formula, system, theory, remark, initial-state Zn 1s binding-energy shift (relative to its element's mean in the defect-free film) [eV], initial-state Zn 1s binding-energy shift (relative to the same atom without the defect) [eV]
a-InGaZnO4 obtained at a quenching rate of 3 K ps⁻¹, "Zn atom (bonded to 4 O; 3.53 Å from the defect) at an O vacancy (charge 0; the missing O was bonded to 2 Ga and 2 Zn; nearest metals Ga at 1.5 Å, Zn at 1.8 Å, Zn at 1.9 Å, Ga at 2.4 Å and Zn at 3.5 Å)", r²SCAN, not checked against measurements; a learned potential made the glass; with the core hole its sign may differ, 0.26, 0.02